We ran r2SCAN+rVV10 on Sr2CaAuN (space group P4/mmm) and found that its magnitude of e²qQ/h at the Ca site is 12.4 MHz, its highest NQR transition frequency for Ca is 2.66 MHz, its principal EFG component V_zz at the N site is -0.22 ×10²¹ V/m², its η of the EFG at N is 0.00, its magnitude of e²qQ/h at the N site is 0.110 MHz and its highest NQR transition frequency for N is 0.082 MHz. We ran r2SCAN meta-GGA on La2NiGe (space group Pnma) and found that its magnitude of e²qQ/h at the Ge site is 11.7 MHz and its highest NQR transition frequency for Ge is 1.95 MHz. When Hf2ZrNi (space group P4/mmm) is calculated with r2SCAN meta-GGA, the magnitude of e²qQ/h at the Zr site is 6.62 MHz, the highest NQR transition frequency for Zr is 1.99 MHz, the principal EFG component V_zz at the Ni site is -0.85 ×10²¹ V/m², the η of the EFG at Ni is 0.00, the magnitude of e²qQ/h at the Ni site is 3.31 MHz and the highest NQR transition frequency for Ni is 1.66 MHz. We ran r2SCAN meta-GGA on Dy3Cu3Sb4 (space group I-43d) and found that its magnitude of e²qQ/h at the Sb site is 220 MHz and its highest NQR transition frequency for Sb is 65.9 MHz. When Ti3V3Ir2 (space group R32) is calculated with r2SCAN meta-GGA, the magnitude of e²qQ/h at the V site is 3.92 MHz and the highest NQR transition frequency for V is 0.840 MHz. When BaCaAg (space group P21/c) is calculated with r2SCAN meta-GGA, the magnitude of e²qQ/h at the Ca site is 1.57 MHz, the highest NQR transition frequency for Ca is 0.333 MHz, the principal EFG component V_zz at the Ag site is -5.31 ×10²¹ V/m² and the η of the EFG at Ag is 0.89. We ran r2SCAN meta-GGA on Sc2Ru (space group I4/mmm) and found that its magnitude of e²qQ/h at the Ru site is 55.1 MHz and its highest NQR transition frequency for Ru is 16.5 MHz. We ran r2SCAN meta-GGA on Sr2RuGaN (space group P4/mmm) and found that its magnitude of e²qQ/h at the Ru site is 203 MHz, its highest NQR transition frequency for Ru is 60.9 MHz, its principal EFG component V_zz at the Ga site is -3.95 ×10²¹ V/m², its η of the EFG at Ga is 0.00, its magnitude of e²qQ/h at the Ga site is 16.3 MHz and its highest NQR transition frequency for Ga is 8.17 MHz. When Ta2Nb2Pd (space group I4/mmm) is calculated with r2SCAN meta-GGA, the magnitude of e²qQ/h at the Nb site is 22.6 MHz, the highest NQR transition frequency for Nb is 3.77 MHz, the principal EFG component V_zz at the Pd site is -6.93 ×10²¹ V/m², the η of the EFG at Pd is 0.00, the magnitude of e²qQ/h at the Pd site is 111 MHz and the highest NQR transition frequency for Pd is 33.2 MHz. We ran r2SCAN meta-GGA on CsH5I2O6F4 (space group P21/c) and found that its magnitude of e²qQ/h at the I site is 1132 MHz and its highest NQR transition frequency for I is 310 MHz. When CaPd4Zn2In (space group R-3m) is calculated with r2SCAN meta-GGA, the magnitude of e²qQ/h at the Zn site is 1.24 MHz, the highest NQR transition frequency for Zn is 0.372 MHz, the principal EFG component V_zz at the In site is -3.55 ×10²¹ V/m², the η of the EFG at In is 0.00, the magnitude of e²qQ/h at the In site is 66.2 MHz and the highest NQR transition frequency for In is 11.0 MHz. When CsRb2PdF6 (space group P21/c) is calculated with r2SCAN meta-GGA, the magnitude of e²qQ/h at the Rb site is 13.9 MHz and the highest NQR transition frequency for Rb is 7.24 MHz. When MgHfN2 (space group R-3m) is calculated with r2SCAN meta-GGA, the magnitude of e²qQ/h at the Hf site is 424 MHz, the highest NQR transition frequency for Hf is 90.9 MHz, the principal EFG component V_zz at the N site is 0.10 ×10²¹ V/m², the η of the EFG at N is 0.00, the magnitude of e²qQ/h at the N site is 0.049 MHz and the highest NQR transition frequency for N is 0.037 MHz. When C16H38Br2N2O2 (space group P-1) is calculated with r2SCAN+rVV10, the magnitude of e²qQ/h at the N site is 0.097 MHz, the highest NQR transition frequency for N is 0.087 MHz, the principal EFG component V_zz at the Br site is -3.96 ×10²¹ V/m², the η of the EFG at Br is 0.75, the magnitude of e²qQ/h at the Br site is 29.5 MHz and the highest NQR transition frequency for Br is 16.1 MHz. When orthorhombic potassium calcium fluoride (space group Pnma) is calculated with r2SCAN meta-GGA, the magnitude of e²qQ/h at the Ca site is 0.384 MHz and the highest NQR transition frequency for Ca is 0.079 MHz. When C14H15IO4S (space group P-1) is calculated with r2SCAN+rVV10, the magnitude of e²qQ/h at the I site is 1781 MHz and the highest NQR transition frequency for I is 534 MHz. We ran r2SCAN+rVV10 on Sr3AsN (space group P21/m) and found that its magnitude of e²qQ/h at the N site is 1.03 MHz and its highest NQR transition frequency for N is 0.972 MHz. We ran r2SCAN+rVV10 on copper aluminium diselenide (space group P42/m) and found that its magnitude of e²qQ/h at the Al site is 1.89 MHz, its highest NQR transition frequency for Al is 0.568 MHz, its principal EFG component V_zz at the Se site is -4.40 ×10²¹ V/m² and its η of the EFG at Se is 0.51. When La3NiPd (space group P21/m) is calculated with r2SCAN meta-GGA, the magnitude of e²qQ/h at the Pd site is 122 MHz and the highest NQR transition frequency for Pd is 36.7 MHz. We ran r2SCAN meta-GGA on SrMg2Ir2 (space group I4/mmm) and found that its magnitude of e²qQ/h at the Mg site is 3.60 MHz and its highest NQR transition frequency for Mg is 1.08 MHz. We ran r2SCAN meta-GGA on CaAuAl (space group P4/nmm) and found that its magnitude of e²qQ/h at the Al site is 0.189 MHz and its highest NQR transition frequency for Al is 0.057 MHz. We ran r2SCAN+rVV10 on RbCeTiSe4 (space group P21/m) and found that its magnitude of e²qQ/h at the Ti site is 17.2 MHz and its highest NQR transition frequency for Ti is 3.56 MHz. When NaSbSeS (space group R3m) is calculated with r2SCAN meta-GGA, the magnitude of e²qQ/h at the Sb site is 12.9 MHz, the highest NQR transition frequency for Sb is 3.88 MHz, the principal EFG component V_zz at the Se site is 1.46 ×10²¹ V/m², the η of the EFG at Se is 0.00, the principal EFG component V_zz at the S site is -0.87 ×10²¹ V/m² and the η of the EFG at S is 0.00. We ran r2SCAN+rVV10 on Bi2MgSe4 (space group R-3m) and found that its magnitude of e²qQ/h at the Bi site is 13.2 MHz and its highest NQR transition frequency for Bi is 2.19 MHz.